Calculated properties

Sr2FeVO6 in P4/mmm / PET-OMat-S (machine-learned potential) (remark: without LO-TO splitting) / highest Γ-point phonon frequency: 628 cm⁻¹
B2 CoFe in Pm-3m / LDA (remark: without LO-TO splitting) / highest Γ-point phonon frequency: 245 cm⁻¹